First-principles data

Task: estimate the r2SCAN + SOC result for ScPdLaSe3 [P21/m] (remark: The undoped crystal's own electrons and holes change the coefficient by 10 μV/K or more up to 10²⁰ per cm³ at 300 K, up to 10²⁰ at 600 K and up to 10²⁰ at 900 K, and the second set's often at heavier doping and lower temperature too. Those values, of which some even have their sign reversed, hang on the overlap, and on giving electrons and holes the same relaxation time. r2SCAN can close a real gap. HSE06 gives these bands a gap of 0.21 eV).
Answer: ratio of electrical conductivity to relaxation time along the highest-conductivity axis at room temperature without doping 4.9 ×10¹⁸ per Ω m s, ratio of electrical conductivity to relaxation time along the highest-conductivity axis at 600 K without doping 8.5 ×10¹⁸ per Ω m s, ratio of electrical conductivity to relaxation time along the highest-conductivity axis at 900 K without doping 12 ×10¹⁸ per Ω m s, second-largest eigenvalue of the σ/τ tensor at zero doping and 300 K 3.7 ×10¹⁸ per Ω m s, second-largest eigenvalue of the σ/τ tensor at zero doping and 600 K 6.7 ×10¹⁸ per Ω m s and second-largest eigenvalue of the σ/τ tensor at zero doping and 900 K 10 ×10¹⁸ per Ω m s

Task: estimate the HSE06 + SOC result for CdZnTe2 [Cm].
Answer: ratio of electrical conductivity to relaxation time along the highest-conductivity axis at 900 K without doping 0.00021 ×10¹⁸ per Ω m s, second-largest eigenvalue of the σ/τ tensor at zero doping and 900 K 0.00021 ×10¹⁸ per Ω m s and undoped electrical conductivity over relaxation time along the third principal axis at 900 K 0.00020 ×10¹⁸ per Ω m s